DFT results

ZrTiO3 (space group Pbca) | r2SCAN+U | E_form -3.28 eV/atom
HfTa2Co9 (space group P-3m1, no. 164), (10-10)-oriented surface | r2SCAN | γ_surf 2.57 J/m^2
CsCe(BO3)(CN2) (space group P-1, no. 2) | r2SCAN+rVV10 | bulk modulus B 54 GPa
LaAg3SnO5 (space group P21, no. 4) | r2SCAN+rVV10 | volume per atom 15.7 Å^3/atom
Mg3Ru2In5 (space group Pmm2, no. 25) | r2SCAN | density ρ 6.55 g/cc | energy relative to competing phases 149 meV per atom | E_coh per atom 3.01 eV/atom | Fermi-level density of states 0.60 per eV per atom
Hg9(AsO4)4 (space group R3c, no. 161) | r2SCAN+rVV10 | magnetic moment per atom 0.00 Bohr magnetons per atom
Sr4CaTi4VN10 (space group P21/m, no. 11), double counting: following, bands: pbesol, kelvin: 600 | PBEsol+DMFT at 600 K | magnetic-ion share of the DMFT DOS at the gap edge where that share is smaller (0 if gapless or if a wide band sets the gap) 0.00 %
CoBrCl (space group I212121) | r2SCAN+U | magnetic moment per atom 0.00 Bohr magnetons per atom